Computed values

Sr3Ni3Ga4 (No. 160) / r2SCAN / ħω_p 1.21 eV / root-mean-square Fermi velocity 2.23 ×10⁵ m/s / electrical resistivity times electron MFP 81.9 ×10⁻¹⁶ Ω m² / ħω_p,min 1.16 eV / largest principal plasma frequency 1.24 eV / figure of merit ρλ along the optimal transport axis 78.8 ×10⁻¹⁶ Ω m²